crystal & space group & case & functional & result \\
\hline
SrCdZnAs$_2$ & P3m1 & +3% equibiaxial strain in (0001), other strain components zero & DFT (PBEsol) & strain energy 16.79 meV/atom; average in-plane stress (tensile positive) 3.493 GPa \\
Pb$_2$NbSnSe$_6$ & P4/mmm & - & MACE-MPA-0 (machine-learned potential) & average volume per atom 28.5 A^3/atom \\
LiAuClI & Pmm2 & - & PBE0 & calculated E$_g$^dir 3.039 eV \\
SnGeSi6 & P-42m & - & DFT (PBE) & G$_{VRH}$ 52.58 GPa; Hill Young's modulus E$_H$ 127.9 GPa; c$_{11}$ 129.2 GPa; c$_{12}$ 49.11 GPa; c$_{13}$ 48.30 GPa; c$_{33}$ 127.5 GPa \\